With HSE06, we obtain for Mn on Ge's site in diamond-cubic Ge (Fd-3m) (at the measured lattice, charge -1, spin 2, about Cs symmetry, nucleus: Ge with 3 Ge at 2.42 to 2.46 Å and 1 Mn at 2.46 Å, 2.46 Å from the atom with the most spin, mean of 2 alike) (remark: the isotropic part lacks core polarization) a ⁷³Ge principal hyperfine coupling constant of smallest magnitude of 5.98 MHz, a ⁷³Ge hyperfine principal value A2 (ordered by magnitude) of 6.06 MHz and a principal ⁷³Ge HFCC of greatest magnitude of 8.53 MHz.
Calculations on the Al_Ge–Si_Ge center in rutile GeO2 (charge 0, spin 1/2, about Cs symmetry, nucleus: Ge with 6 O at 1.83 to 2.02 Å, 2.02 Å from the atom with the most spin) with HSE06 (remark: the isotropic part lacks core polarization) yield a ⁷³Ge principal hyperfine coupling constant of smallest magnitude of 5.57 MHz, a ⁷³Ge hyperfine principal value A2 (ordered by magnitude) of 5.86 MHz and a principal ⁷³Ge HFCC of greatest magnitude of 6.53 MHz.